Simulation summary

Task: estimate the optB88-vdW//rev-vdW-DF2 result for the reaction 3/4 CoSi(s) + SiH3Cl(g) → 3/4 CoSi2(s) + 1/4 SiCl4(g) + 3/2 H2(g) (remark: not checked against measurements).
Answer: ΔE_elec of reaction -0.27 eV, ΔG_rxn (200 °C, each gas at 1 bar) -0.60 eV, ΔG_rxn (300 °C, each gas at 1 bar) -0.66 eV and ΔG_rxn (400 °C, each gas at 1 bar) -0.72 eV